DFT results

* Ca₂PdAgP₂ (No. 38): PET-OMat-S (machine-learned potential) V/N 20.7 Å³ per atom
* Hg₃Zn₃SeS₃Te₂ (No. 8): DFT-PBEsol V/N 25.6 Å³ per atom